Simulation summary

HSE06+D3 run on Bi2Sb4SeTe8 [Cm], two-dimensional crystal, 1-layer slab finished: cleavage energy = 0.26 J m-2
PBEsol run on PdTe2 [P-3m1], gold substituting for palladium (AuPd), 1 in every 9 substituted finished: D(E) averaged from about 0.4 eV below to about 0.4 eV above E_F = 0.470 states/eV per atom
PBEsol run on MgHgSe2(100) slab [Pna21], 7.4 Å slab finished: theoretical smallest direct gap = 1.487 eV
PBEsol run on Y2SbTe [P4/mmm], (110) surface, 18.3 Å film (remark: doubtful) finished: workfunction = 3.42 eV